Relaxed structures from a DFT study of an ordered monolayer of the thiol C11H22S (R-SH → RS* + ½ H2, R = undec-10-enyl) on bare TiN(100)

They can include metastable forms, forms that only their symmetry keeps from distorting, and reference structures, such as a clean host or a free molecule. Many lattices were held, and may come from another functional. Learned potentials proposed many of the starting structures, and made any amorphous part.

A slab (22 C, 42 H, 20 N, 2 S and 20 Ti atoms), relaxed in rev-vdW-DF2 with the first 20 atoms held:
106
Lattice="0 10.77 0 -4.1423 -0.8285 0 0 0 42" pbc="T T F"
Ti -2.071 -0.414 1
N 0 0 1
N -2.485 1.657 1
Ti -0.414 2.071 1
Ti -2.9 3.728 1
N -0.828 4.142 1
N -3.314 5.799 1
Ti -1.243 6.213 1
Ti -3.728 7.87 1
N -1.657 8.285 1
N -2.071 -0.414 3.112
Ti 0 0 3.112
Ti -2.485 1.657 3.112
N -0.414 2.071 3.112
N -2.9 3.728 3.112
Ti -0.828 4.142 3.112
Ti -3.314 5.799 3.112
N -1.243 6.214 3.112
N -3.728 7.87 3.112
Ti -1.657 8.285 3.112
Ti -2.072 -0.413 5.219
N -2.494 1.656 5.245
Ti -0.422 2.053 5.244
Ti -2.918 3.732 5.219
Ti -1.23 6.212 5.224
Ti -3.725 7.885 5.245
N -4.141 -0.828 5.254
N -0.843 4.138 5.265
N -3.304 5.806 5.267
N -1.652 8.286 5.252
N -2.065 -0.405 7.304
Ti -2.502 1.645 7.252
N -2.955 3.675 7.268
N -1.191 6.268 7.278
Ti -1.649 8.296 7.259
N -0.437 2.075 7.371
Ti -0.865 4.155 7.363
Ti -3.286 5.782 7.367
N -3.717 7.858 7.381
Ti -4.141 9.937 7.469
S -2.173 4.801 9.51
H -2.472 1.005 9.705
S -3.937 9.854 9.848
H -0.893 6.825 9.865
H -0.034 2.321 10.052
C -3.382 0.768 10.306
C -1.373 6.082 10.532
H -3.137 7.275 10.907
H -0.551 5.591 11.082
C -2.356 6.75 11.486
H -1.905 2.716 11.593
C -3.016 0.864 11.785
H -1.198 8.546 11.843
H -2.14 0.218 11.976
H -3.605 2.933 11.993
H -2.865 5.97 12.08
C -2.722 2.302 12.213
H -3.851 0.46 12.388
C -1.674 7.739 12.432
H -3.427 8.903 12.919
H -0.855 7.222 12.969
H -1.393 4.362 13.466
C -2.635 8.346 13.453
C -2.362 2.44 13.692
H -1.439 1.864 13.905
H -3.1 4.457 13.914
H -1.425 10.076 13.935
H -3.15 7.53 13.995
C -2.165 3.896 14.112
H -3.156 1.982 14.313
C -1.946 9.258 14.466
H -3.67 -0.316 14.996
H -1.153 8.686 14.983
H -0.89 6.037 15.272
C -2.895 9.85 15.507
C -1.771 4.086 15.577
H -0.817 3.558 15.776
H -2.587 6.077 15.758
C -1.626 5.56 15.951
H -3.444 9.027 16.006
H -1.665 0.767 16.079
H -2.527 3.608 16.231
C -2.199 -0.068 16.567
H -0.377 7.754 16.998
H -3.904 1.141 17.14
H -1.421 10.097 17.069
C -1.205 5.808 17.398
H -2.071 7.795 17.521
C -3.153 0.489 17.623
H -0.238 5.311 17.6
C -1.098 7.307 17.714
H -3.721 -0.345 18.078
H -1.934 5.339 18.086
H -1.856 2.104 18.299
C -2.437 1.271 18.733
C -0.652 7.613 19.11
H -1.703 0.589 19.207
H -3.821 6.375 19.41
H -2.824 3.849 19.684
H -2.326 8.76 19.731
C -3.366 1.802 19.782
C -1.349 8.34 19.989
C -3.46 3.085 20.143
H -4.016 1.065 20.271
H -0.022 4.247 20.907
H -0.973 8.537 20.996

A slab (22 C, 42 H, 20 N, 2 S and 20 Ti atoms), relaxed in rev-vdW-DF2 with the first 20 atoms held:
106
Lattice="0 10.77 0 -4.1423 -0.8285 0 0 0 42" pbc="T T F"
Ti -2.071 -0.414 1
N 0 0 1
N -2.485 1.657 1
Ti -0.414 2.071 1
Ti -2.9 3.728 1
N -0.828 4.142 1
N -3.314 5.799 1
Ti -1.243 6.213 1
Ti -3.728 7.87 1
N -1.657 8.285 1
N -2.071 -0.414 3.112
Ti 0 0 3.112
Ti -2.485 1.657 3.112
N -0.414 2.071 3.112
N -2.9 3.728 3.112
Ti -0.828 4.142 3.112
Ti -3.314 5.799 3.112
N -1.243 6.214 3.112
N -3.728 7.87 3.112
Ti -1.657 8.285 3.112
Ti -2.07 -0.41 5.221
N -2.493 1.657 5.248
Ti -0.42 2.053 5.249
Ti -2.918 3.731 5.225
Ti -1.232 6.211 5.216
Ti -3.726 7.884 5.244
N -1.652 8.287 5.249
N -4.14 -0.828 5.255
N -0.843 4.136 5.273
N -3.306 5.805 5.258
N -2.062 -0.406 7.304
Ti -2.5 1.646 7.257
N -2.948 3.678 7.288
N -1.193 6.26 7.261
Ti -1.646 8.292 7.257
N -0.437 2.076 7.38
Ti -0.872 4.164 7.356
Ti -3.295 5.778 7.366
N -3.717 7.856 7.374
Ti -4.137 9.934 7.473
S -2.302 5.001 9.562
H -2.43 0.974 9.729
H -0.897 6.962 9.696
S -3.915 9.834 9.845
H -4.123 1.47 10.122
C -3.332 0.729 10.338
C -1.718 6.558 10.323
H -2.555 7.279 10.282
H -1.73 2.559 11.724
H -0.197 8.333 11.723
C -2.943 0.757 11.814
H -0.321 5.794 11.787
C -1.23 6.424 11.762
H -2.095 0.065 11.967
H -3.42 2.847 12.134
C -2.575 2.155 12.314
C -0.947 7.81 12.347
H -1.867 8.422 12.27
H -3.788 0.364 12.41
H -1.997 5.909 12.368
H -3.714 8.93 13.718
C -2.217 2.155 13.801
H -1.046 3.977 13.783
C -0.476 7.793 13.8
H -3.67 6.397 13.88
H -1.357 1.478 13.972
H -2.751 4.214 14.188
H -1.239 9.749 14.305
H -3.06 1.724 14.377
C -1.887 3.54 14.356
H -1.212 7.247 14.421
C -0.279 9.2 14.364
H -3.111 -0.371 15.71
C -1.538 3.528 15.844
H -0.407 5.371 15.831
C -3.916 8.394 15.806
H -2.937 7.879 15.863
H -0.666 2.866 16.01
H -2.114 5.572 16.237
H -0.622 0.37 16.326
H -2.377 3.078 16.412
C -1.237 4.916 16.406
H -0.464 8.639 16.446
C -3.779 9.808 16.368
H -2.504 1.104 17.618
H -3.999 5.99 17.791
H -2.247 9.386 17.843
C -3.245 9.863 17.8
C -0.88 4.927 17.893
H -4.115 3.489 18.065
C -3.144 0.533 18.322
H -4.14 1.011 18.297
H -1.559 6.957 18.278
C -0.644 6.351 18.418
H -1.687 4.446 18.478
H -3.897 9.269 18.469
C -2.568 0.641 19.701
H -1.591 0.165 19.857
C -0.22 6.405 19.854
H -3.441 5.032 20.106
H -4.129 1.757 20.61
H -1.795 7.61 20.611
C -3.154 1.273 20.723
C -0.872 7.06 20.818
H -2.68 1.328 21.705
H -0.509 7.069 21.848

A slab (22 C, 42 H, 20 N, 2 S and 20 Ti atoms), relaxed in rev-vdW-DF2 with the first 20 atoms held:
106
Lattice="0 10.77 0 -4.1423 -0.8285 0 0 0 42" pbc="T T F"
Ti -2.071 -0.414 1
N 0 0 1
N -2.485 1.657 1
Ti -0.414 2.071 1
Ti -2.9 3.728 1
N -0.828 4.142 1
N -3.314 5.799 1
Ti -1.243 6.213 1
Ti -3.728 7.87 1
N -1.657 8.285 1
N -2.071 -0.414 3.112
Ti 0 0 3.112
Ti -2.485 1.657 3.112
N -0.414 2.071 3.112
N -2.9 3.728 3.112
Ti -0.828 4.142 3.112
Ti -3.314 5.799 3.112
N -1.243 6.214 3.112
N -3.728 7.87 3.112
Ti -1.657 8.285 3.112
Ti -0.395 2.06 5.209
Ti -2.9 3.727 5.247
N -0.829 4.141 5.242
Ti -1.262 6.22 5.21
Ti -3.722 7.881 5.242
Ti -2.073 10.349 5.244
N -2.469 1.656 5.268
N -3.33 5.798 5.259
N -1.653 8.286 5.274
N -0.001 10.768 5.273
N -0.358 2.124 7.242
Ti -0.834 4.143 7.242
N -1.302 6.155 7.249
N -3.7 7.917 7.314
N -2.096 10.307 7.326
Ti -0.007 0.022 7.383
Ti -2.448 1.653 7.368
N -2.901 3.727 7.416
Ti -3.341 5.799 7.355
Ti -1.636 8.267 7.374
S -1.007 1.13 9.531
S -0.325 7.433 9.536
H -1.632 5.396 9.651
H -2.145 9.862 10.135
C -1.124 6.038 10.4
H -3.561 3.889 10.599
C -1.704 -0.072 10.709
H -1.932 6.462 11.02
H -3.974 8.883 11.098
H -2.532 0.428 11.239
C -0.163 5.216 11.25
H -1.417 3.456 11.444
C -0.649 10.174 11.679
H -3.738 5.065 11.913
C -0.892 4.173 12.102
H -1.754 8.364 12.056
H -0.206 0.243 12.244
H -3.363 2.023 12.436
C -1.221 9.135 12.642
H -1.672 4.681 12.702
H -3.546 7.164 12.859
C -4.102 2.583 13.04
H -1.987 9.606 13.286
H -1.29 1.739 13.395
C -0.165 8.458 13.514
H -3.519 3.306 13.64
H -1.295 6.649 13.852
C -0.682 2.451 13.983
H -3.77 8.393 14.108
H -3.161 0.279 14.273
C -0.747 7.402 14.451
H -1.403 3.02 14.602
H -3.104 5.37 14.682
C -3.874 0.852 14.897
H -1.507 7.876 15.103
H -1.053 0.014 15.308
C -3.854 5.868 15.326
H -3.259 1.571 15.47
H -0.902 4.925 15.702
C -0.429 0.732 15.87
H -3.298 6.62 15.917
H -2.941 9.272 16.158
C -0.333 5.677 16.28
H -1.128 1.313 16.505
H -2.792 3.507 16.581
C -3.6 9.915 16.773
H -1.08 6.197 16.911
C -3.464 4.146 17.185
H -2.938 -0.131 17.278
H -0.795 9.119 17.35
H -2.818 4.905 17.659
H -0.593 3.323 17.843
C -0.167 9.889 17.832
C -4.131 3.308 18.284
H -0.865 10.553 18.382
H -0.703 4.798 18.816
H -0.063 7.287 18.786
C -3.385 8.413 18.819
C -3.447 7.132 19.197
H -3.844 0.732 19.299
C -3.173 2.743 19.29
H -2.62 9.061 19.266
C -3.142 1.47 19.696
H -2.461 3.455 19.727
H -2.761 6.718 19.94
H -2.429 1.127 20.45

A slab (11 C, 21 H, 12 N, 1 S and 12 Ti atoms), relaxed in rev-vdW-DF2 with the first 12 atoms held:
57
Lattice="-3.3138 5.7992 0 -4.1423 -0.8285 0 0 0 42" pbc="T T F"
Ti -2.071 -0.414 1
N 0 0 1
Ti -4.557 1.243 1
N -2.485 1.657 1
N -4.971 3.314 1
Ti -2.9 3.728 1
N -2.071 -0.414 3.112
Ti 0 0 3.112
N -4.557 1.243 3.112
Ti -2.485 1.657 3.112
Ti -4.971 3.314 3.112
N -2.9 3.728 3.112
Ti -4.547 1.262 5.227
Ti -2.908 3.713 5.221
N -0.001 0.001 5.253
N -2.475 1.655 5.272
N -4.98 3.316 5.263
Ti -5.385 5.382 5.257
N -4.501 1.216 7.288
N -2.96 3.752 7.279
Ti -3.316 5.794 7.256
N -2.07 -0.413 7.428
Ti -2.459 1.683 7.371
Ti -4.986 3.291 7.37
S -5.613 2.08 9.558
H -3.466 4.252 9.744
H -5.703 4.968 10.345
C -2.675 3.944 10.456
C -6.186 4.337 11.117
H -0.539 0.558 11.2
H -3.174 3.302 11.202
H -5.379 4.011 11.797
C -3.895 -0.628 11.891
H -2.76 1.209 11.86
C -3.274 0.572 12.605
H -3.576 5.356 12.634
H -5.038 1.813 12.665
H -2.486 0.219 13.296
C -4.295 1.407 13.378
H -3.077 3.193 13.51
H -4.864 0.748 14.061
C -3.677 2.551 14.183
H -5.413 3.837 14.175
H -2.959 2.141 14.918
C -4.706 3.413 14.914
H -3.444 5.163 15.064
H -2.506 0.01 15.58
H -5.314 2.776 15.582
C -4.087 4.551 15.725
C -1.823 -0.34 16.38
H -4.687 0.636 16.492
H -3.419 4.134 16.502
C -1.249 0.856 17.077
H -5.759 4.881 17.085
C -1.533 1.231 18.327
H -5.231 1.296 18.771
H -2.228 0.656 18.948

A slab (11 C, 21 H, 12 N, 1 S and 12 Ti atoms), relaxed in rev-vdW-DF2 with the first 12 atoms held:
57
Lattice="-3.3138 5.7992 0 -4.1423 -0.8285 0 0 0 42" pbc="T T F"
Ti -2.071 -0.414 1
N 0 0 1
Ti -4.557 1.243 1
N -2.485 1.657 1
N -4.971 3.314 1
Ti -2.9 3.728 1
N -2.071 -0.414 3.112
Ti 0 0 3.112
N -4.557 1.243 3.112
Ti -2.485 1.657 3.112
Ti -4.971 3.314 3.112
N -2.9 3.728 3.112
Ti -2.062 -0.396 5.226
Ti -4.566 1.23 5.217
N -2.497 1.66 5.262
N -4.973 3.317 5.253
Ti -2.902 3.728 5.258
N -7.447 4.971 5.274
N -4.619 1.267 7.273
Ti -4.975 3.311 7.256
N -5.334 5.358 7.288
Ti -4.119 -0.804 7.372
Ti -2.499 1.635 7.367
N -2.901 3.731 7.43
S -3.139 0.429 9.555
H -5.091 1.832 9.708
C -4.333 1.488 10.439
H -3.17 3.309 10.368
C -3.677 2.682 11.127
H -4.877 0.855 11.16
H -5.478 3.882 11.218
H -2.885 2.325 11.811
H -3.574 5.38 11.826
C -4.684 3.531 11.904
C -4.053 4.741 12.592
H -2.521 0.151 12.705
H -5.186 2.899 12.662
H -3.235 4.403 13.257
C -1.746 -0.236 13.395
H -4.682 0.732 13.486
H -5.594 4.897 14.099
C -1.124 0.922 14.175
H -2.857 2.213 14.179
H -0.391 0.524 14.903
C -2.147 1.784 14.914
H -5.018 2.698 15.07
H -2.755 1.147 15.581
H -3.246 4.191 15.6
C -5.663 2.087 15.728
C -2.563 3.826 16.393
H -4.998 1.663 16.503
H -5.45 4.818 16.505
H -3.188 3.246 17.095
C -6.115 4.178 17.102
C -6.331 4.497 18.381
H -2.557 -0.422 18.836
H -2.843 4.717 19.014

A slab (11 C, 21 H, 12 N, 1 S and 12 Ti atoms), relaxed in rev-vdW-DF2 with the first 12 atoms held:
57
Lattice="-3.3138 5.7992 0 -4.1423 -0.8285 0 0 0 42" pbc="T T F"
Ti -2.071 -0.414 1
N 0 0 1
Ti -4.557 1.243 1
N -2.485 1.657 1
N -4.971 3.314 1
Ti -2.9 3.728 1
N -2.071 -0.414 3.112
Ti 0 0 3.112
N -4.557 1.243 3.112
Ti -2.485 1.657 3.112
Ti -4.971 3.314 3.112
N -2.9 3.728 3.112
Ti -2.071 -0.414 5.225
Ti -4.554 1.206 5.243
N -4.973 3.305 5.25
Ti -2.91 3.763 5.246
N -2.49 1.665 5.256
N -3.313 5.798 5.259
Ti -2.495 1.646 7.264
Ti -4.976 3.317 7.263
N -5.371 5.382 7.303
N -4.572 1.254 7.376
N -2.909 3.719 7.368
Ti -4.143 -0.817 7.471
H -5.094 3.992 9.584
S -3.879 -0.64 9.848
H -2.329 3.677 9.877
C -6.015 3.804 10.193
H -3.868 2.446 11.259
H -5.353 1.563 11.604
C -5.588 3.714 11.655
C -4.765 2.451 11.91
H -5.013 4.62 11.921
H -6.492 3.707 12.292
H -2.714 0.911 12.955
H -4.251 0.129 13.333
C -4.335 2.286 13.367
C -3.595 0.974 13.624
H -3.695 3.14 13.667
H -5.23 2.336 14.019
H -4.926 5.131 14.662
C -3.151 0.795 15.076
H -6.503 4.437 15.055
C -5.798 5.246 15.335
H -2.453 1.611 15.352
H -4.026 0.903 15.747
H -3.913 3.459 16.37
H -5.562 2.906 16.692
C -5.354 5.039 16.783
C -4.79 3.634 17.019
H -1.283 0 17.058
H -6.214 5.202 17.461
H -2.622 2.28 18.149
C -4.435 3.35 18.448
C -3.357 2.674 18.856
H -5.152 3.715 19.196
H -3.168 2.481 19.914

A slab (22 C, 42 H, 28 N, 2 S and 28 Ti atoms), relaxed in rev-vdW-DF2 with the first 28 atoms held:
122
Lattice="-5.7992 7.4561 0 -5.7992 -3.3138 0 0 0 42" pbc="T T F"
Ti -6.214 -1.243 1
N -4.142 -0.829 1
Ti -2.071 -0.414 1
N 0 0 1
N -6.628 0.828 1
Ti -4.557 1.243 1
N -2.485 1.657 1
N -9.113 2.485 1
Ti -7.042 2.9 1
N -4.971 3.314 1
Ti -2.9 3.728 1
Ti -9.527 4.556 1
N -7.456 4.971 1
Ti -5.385 5.385 1
N -6.214 -1.243 3.112
Ti -4.142 -0.829 3.112
N -2.071 -0.414 3.112
Ti 0 0 3.112
Ti -6.628 0.828 3.112
N -4.557 1.243 3.112
Ti -2.485 1.657 3.112
Ti -9.113 2.485 3.112
N -7.042 2.9 3.112
Ti -4.971 3.314 3.112
N -2.9 3.728 3.112
N -9.527 4.557 3.112
Ti -7.456 4.971 3.112
N -5.385 5.385 3.112
Ti -6.232 -1.259 5.239
N -4.14 -0.828 5.248
Ti -2.056 -0.385 5.25
Ti -4.533 1.244 5.217
Ti -7.06 2.89 5.23
N -4.976 3.308 5.248
Ti -2.901 3.717 5.236
Ti -9.536 4.547 5.206
N -7.455 4.976 5.247
Ti -5.368 5.39 5.216
N -6.624 0.824 5.255
N -2.484 1.659 5.264
N -9.112 2.483 5.259
N -11.594 4.139 5.272
Ti -4.134 -0.809 7.248
Ti -7.452 4.967 7.241
Ti -6.642 0.827 7.26
N -4.577 1.228 7.328
Ti -4.967 3.301 7.254
N -9.503 4.604 7.254
N -5.413 5.338 7.278
N -6.183 -1.248 7.356
N -2.058 -0.419 7.43
N -8.705 0.439 7.358
Ti -9.122 2.5 7.381
N -7.045 2.894 7.389
Ti -11.568 4.116 7.352
Ti -2.473 1.654 7.466
S -9.956 3.429 9.558
H -5.578 3.89 9.724
S -2.663 2.169 9.809
H -4.13 -0.672 9.954
H -1.791 -0.015 10.419
H -6.612 5.066 10.569
C -5.665 4.496 10.65
C -2.596 0.635 10.804
H -9.35 1.506 10.831
C -4.468 5.429 10.796
C -3.913 -0.135 10.906
H -6.92 1.963 11.017
H -4.752 0.57 11.053
H -5.441 -2.474 11.421
H -2.294 0.956 11.816
H -10.348 2.639 11.763
C -6.879 2.595 11.928
H -4.751 2.97 11.853
H -7.822 3.175 11.938
C -5.693 3.551 11.855
H -8.86 5.574 11.861
C -3.864 -1.144 12.057
C -5.171 -1.889 12.319
H -5.991 -1.16 12.467
H -8.118 0.136 12.488
H -5.672 4.16 12.78
H -6.528 6.513 12.851
H -3.566 -0.604 12.978
H -5.871 1.102 13.127
C -6.797 1.709 13.173
C -7.997 0.788 13.375
H -8.921 1.399 13.426
H -9.979 3.989 13.415
C -5.067 -2.812 13.535
C -6.302 7.09 13.769
H -1.384 0.282 13.937
H -3.449 1.68 14
H -6.679 2.353 14.067
H -7.616 4.704 14.225
H -4.863 -2.212 14.444
H -6.986 -0.693 14.592
C -7.896 -0.063 14.64
H -5.266 5.48 14.778
C -3.32 2.364 14.862
H -4.232 2.991 14.886
C -6.152 6.126 14.946
C -7.382 5.246 15.163
H -8.264 5.88 15.373
H -4.606 -0.084 15.549
H -7.758 0.597 15.517
H -8.737 2.821 15.558
H -5.934 6.699 15.868
H -2.317 0.933 16.133
H -6.323 3.601 16.081
C -3.242 1.545 16.159
C -4.432 0.653 16.346
C -7.21 4.23 16.301
C -8.408 3.345 16.466
H -3.146 2.227 17.024
H -6.997 4.756 17.25
H -6.153 0.049 17.433
C -5.292 0.716 17.365
H -9.966 2.511 17.641
C -9.096 3.17 17.597
H -5.162 1.441 18.175
H -8.809 3.678 18.523

A slab (22 C, 42 H, 28 N, 2 S and 28 Ti atoms), relaxed in rev-vdW-DF2 with the first 28 atoms held:
122
Lattice="-5.7992 7.4561 0 -5.7992 -3.3138 0 0 0 42" pbc="T T F"
Ti -6.214 -1.243 1
N -4.142 -0.829 1
Ti -2.071 -0.414 1
N 0 0 1
N -6.628 0.828 1
Ti -4.557 1.243 1
N -2.485 1.657 1
N -9.113 2.485 1
Ti -7.042 2.9 1
N -4.971 3.314 1
Ti -2.9 3.728 1
Ti -9.527 4.556 1
N -7.456 4.971 1
Ti -5.385 5.385 1
N -6.214 -1.243 3.112
Ti -4.142 -0.829 3.112
N -2.071 -0.414 3.112
Ti 0 0 3.112
Ti -6.628 0.828 3.112
N -4.557 1.243 3.112
Ti -2.485 1.657 3.112
Ti -9.113 2.485 3.112
N -7.042 2.9 3.112
Ti -4.971 3.314 3.112
N -2.9 3.728 3.112
N -9.527 4.557 3.112
Ti -7.456 4.971 3.112
N -5.385 5.385 3.112
Ti -6.231 -1.259 5.238
N -4.14 -0.828 5.247
Ti -4.535 1.243 5.216
Ti -7.059 2.89 5.232
N -4.976 3.309 5.249
Ti -2.901 3.718 5.236
Ti -9.538 4.549 5.206
N -7.455 4.976 5.247
Ti -5.369 5.391 5.216
Ti -2.055 -0.386 5.251
N -6.624 0.824 5.255
N -2.484 1.659 5.265
N -9.112 2.483 5.26
N -11.594 4.139 5.274
Ti -4.135 -0.809 7.247
N -9.501 4.606 7.25
Ti -7.45 4.968 7.241
Ti -6.643 0.828 7.259
N -4.58 1.227 7.323
Ti -4.966 3.298 7.256
N -5.414 5.336 7.276
N -6.186 -1.247 7.363
N -2.06 -0.418 7.434
N -8.705 0.442 7.35
Ti -9.124 2.502 7.378
N -7.046 2.895 7.394
Ti -11.57 4.118 7.361
Ti -2.474 1.656 7.459
S -9.997 3.459 9.544
H -5.687 3.959 9.713
S -2.728 2.212 9.795
H -4.196 -0.636 9.931
H -1.875 0.04 10.466
C -5.759 4.561 10.643
H -6.7 5.144 10.572
C -2.696 0.692 10.813
H -9.442 1.537 10.835
C -4.549 5.476 10.789
C -4.011 -0.087 10.882
H -4.86 0.612 10.998
H -7.041 2.042 11.003
H -5.53 -2.44 11.385
H -2.432 1.027 11.83
H -10.426 2.694 11.751
H -4.853 3.018 11.829
C -5.789 3.608 11.842
C -6.983 2.663 11.92
H -7.921 3.252 11.946
H -8.965 5.643 11.879
C -3.984 -1.084 12.045
C -5.286 -1.844 12.283
H -6.119 -1.126 12.408
H -8.24 0.211 12.47
H -5.754 4.212 12.771
H -6.634 6.55 12.827
H -3.717 -0.531 12.968
H -5.979 1.146 13.091
C -6.896 1.763 13.155
C -8.106 0.855 13.362
H -9.021 1.477 13.425
H -10.097 4.053 13.41
C -5.192 -2.755 13.51
C -0.622 -0.319 13.741
H -1.511 0.323 13.896
H -3.588 1.76 13.984
H -6.76 2.396 14.054
H -7.708 4.735 14.213
H -5.005 -2.143 14.415
H -7.105 -0.652 14.556
C -8.004 -0.008 14.619
C -3.439 2.437 14.849
H -5.376 5.551 14.777
H -4.341 3.077 14.886
C -6.272 6.188 14.93
C -7.493 5.294 15.144
H -8.385 5.919 15.336
H -4.753 0 15.538
H -7.846 0.644 15.499
H -8.816 2.852 15.567
H -6.069 6.773 15.847
H -2.445 0.984 16.1
C -3.361 1.608 16.14
H -6.418 3.68 16.1
C -4.559 0.731 16.336
C -7.318 4.298 16.3
C -8.503 3.398 16.468
H -3.245 2.284 17.008
H -7.123 4.843 17.243
H -6.27 0.137 17.446
C -5.402 0.795 17.371
H -10.059 2.559 17.645
C -9.197 3.229 17.596
H -5.252 1.513 18.183
H -8.926 3.756 18.516

A slab (22 C, 42 H, 28 N, 2 S and 28 Ti atoms), relaxed in rev-vdW-DF2 with the first 28 atoms held:
122
Lattice="-5.7992 7.4561 0 -5.7992 -3.3138 0 0 0 42" pbc="T T F"
Ti -6.214 -1.243 1
N -4.142 -0.829 1
Ti -2.071 -0.414 1
N 0 0 1
N -6.628 0.828 1
Ti -4.557 1.243 1
N -2.485 1.657 1
N -9.113 2.485 1
Ti -7.042 2.9 1
N -4.971 3.314 1
Ti -2.9 3.728 1
Ti -9.527 4.556 1
N -7.456 4.971 1
Ti -5.385 5.385 1
N -6.214 -1.243 3.112
Ti -4.142 -0.829 3.112
N -2.071 -0.414 3.112
Ti 0 0 3.112
Ti -6.628 0.828 3.112
N -4.557 1.243 3.112
Ti -2.485 1.657 3.112
Ti -9.113 2.485 3.112
N -7.042 2.9 3.112
Ti -4.971 3.314 3.112
N -2.9 3.728 3.112
N -9.527 4.557 3.112
Ti -7.456 4.971 3.112
N -5.385 5.385 3.112
Ti -6.23 -1.255 5.206
N -4.142 -0.826 5.248
Ti -2.057 -0.417 5.224
N -6.626 0.828 5.241
Ti -4.535 1.262 5.249
N -9.115 2.483 5.248
Ti -7.026 2.91 5.203
Ti -2.919 3.711 5.238
Ti -9.525 4.557 5.242
Ti -5.403 5.392 5.226
N -5.797 -3.308 5.27
N -2.484 1.653 5.271
N -4.974 3.32 5.271
N -7.459 4.966 5.266
Ti -4.123 -0.837 7.243
Ti -6.626 0.831 7.229
Ti -9.127 2.497 7.24
N -6.181 -1.195 7.269
N -2.093 -0.473 7.283
N -7.076 2.847 7.26
N -5.362 5.443 7.286
Ti -0.04 0.037 7.365
N -8.699 0.417 7.407
N -4.556 1.245 7.43
Ti -2.481 1.662 7.387
Ti -4.973 3.321 7.378
N -9.527 4.558 7.419
Ti -7.418 4.937 7.365
S -6.065 4.212 9.544
S -1.279 1.038 9.568
H -7.058 2.003 9.726
H -2.464 -1.053 9.777
H -4.234 0.692 10.173
H -8.918 3.617 10.2
C -6.906 2.853 10.424
C -2.28 -0.201 10.46
C -3.602 0.332 11.01
C -8.242 3.286 11.016
H -4.539 -1.618 11.152
H -9.115 1.309 11.188
H -6.223 2.495 11.215
H -1.652 -0.597 11.278
H -6.354 0.023 11.585
H -3.412 1.215 11.65
H -8.082 4.179 11.65
H -5.116 6.3 11.677
C -4.346 -0.745 11.806
C -8.916 2.187 11.835
C -5.672 -0.276 12.403
C -10.223 2.653 12.473
H -6.524 -2.247 12.607
H -3.688 -1.109 12.62
H -8.221 1.841 12.624
H -5.295 4.001 12.667
H -5.503 0.627 13.024
H -2.573 2.701 13.075
H -10.026 3.54 13.108
C -6.35 -1.358 13.243
H -7.096 5.689 13.189
C -5.095 4.88 13.311
C -1.871 2.396 13.875
H -5.656 -1.691 14.041
C -6.393 5.338 13.971
H -2.682 0.406 14.111
H -4.392 4.53 14.091
H -7.283 3.375 14.165
H -7.502 -0.015 14.493
H -4.528 2.093 14.574
H -6.19 6.218 14.61
C -2.518 1.308 14.732
H -9.035 5.149 14.683
C -7.07 4.254 14.807
H -4.656 -0.261 15.423
C -3.844 1.729 15.365
H -1.814 1.002 15.531
H -9.312 2.793 15.509
C -8.366 4.731 15.461
H -6.371 3.903 15.589
H -6.564 1.42 15.988
H -3.679 2.585 16.047
H -5.307 -2.885 16.08
C -4.525 0.584 16.128
C -9.115 3.624 16.217
H -8.145 5.563 16.154
C -5.862 0.955 16.693
C -10.413 4.104 16.793
H -3.866 0.212 16.933
H -8.476 3.212 17.019
C -6.251 0.763 17.956
C -10.769 4.031 18.078
H -7.248 1.05 18.298
H -5.93 -3.04 18.428
H -5.585 0.303 18.692
H -10.109 3.583 18.826
